First-principles data

| Crystal | Symmetry | Method | High-frequency dielectric constant ε$_{∞}$ (r2SCAN) |
|---|---|---|---|
| Ca$_{4}$O$_{9}$V$_{2}$ | No. 165 | r2SCAN | 4.39 |